First-principles data

BLYP predicts that the Ti-Cr compound Ti4Cr (space group I4/m) (biaxial ε∥ = +3%, (001) plane) has a density of states within about 0.2 eV of the Fermi energy of 1.486 states/eV per atom, a strain energy Es of 16.79 meV atom⁻¹ and a mean in-plane normal stress in the tension-positive convention of 5.180 GPa.
TPSS gives WIn2BiO8 (space group Cmmm) (remark: doubtful: it includes the strain energy of another functional's geometry) a ΔEf of -1.59 eV per atom.
r2SCAN+SOC gives CaZn2GaSi (calcium zinc gallium silicide) (space group I-4m2) (constrained to the CaZn2AlSi lattice) a density of states within about 0.2 eV of the Fermi energy of 0.178 states/eV per atom.
PBEsol gives LuScB2O6 (space group R-3) (-1% uniaxial strain along [0001]) a cell volume per atom of 10.5 Å³ per atom.